Simulation summary

At the r2SCAN+U level, MnF3 (C2/c) (at 600 K) shows a 100 × F<sub>cubic</sub>/F<sub>harmonic</sub> at classical thermal displacements of 28, a percent of heat-carrying phonon scattering due to four-phonon processes of 19 and a coherences' conductivity κ<sub>C</sub> as a percentage of total lattice thermal conductivity of 25. At the HSE06 with spin–orbit coupling level, cubic Al1 Mg1 Rh1 Ti1 (F-43m) shows a Seebeck coefficient α at 600 K without doping of 66 uV/K and a Seebeck coefficient α at 900 K without doping of 61 uV/K. At the r2SCAN and HSE06 level, tetragonal F4 Li1 Yb1 (I4<sub>1</sub>/a) shows a frequency of the strongest IR mode of 448 cm-1, a highest infrared intensity among the vibrational modes of 560 km/mol, a total infrared intensity of 1639 km/mol and a maximum polar LO phonon wavenumber of 583 cm-1. At the r2SCAN level, tetragonal Al1 Cu1 Ge1 S4 (I-4) shows a 16 component of the elastic stiffness tensor in Voigt notation of 0.4 GPa.